At the RPBE level, the B interstitial at the coincidence-lattice interface between tetragonal WSi2(110) and Si-terminated 3C-SiC(111) (one solute atom per 0.71 nm², matched at 4:9 surface cells, rotated by 0.2°, SiC strained by -1.7% and -2.5%) (remark: not checked against measurements; an idealized interface, with no sites tried inside the SiC) shows a ground-state-site segregation energy from an interstitial site in bulk WSi2 (negative if energetically favourable) of -2.08 eV.